{"compound": "layered hexagonal (held flat) AlN with Mg on 8.33% of the cation sites and Si on 8.33% of the cation sites", "system": "clamped to the wurtzite phase's (0001) plane at -2% biaxial strain, one quasi-random Al40Mg4Si4N48 cell", "method": "r2SCAN+rVV10", "remark": "not checked against measurements", "energy referenced to the wurtzite film [meV per formula unit]": 581.5}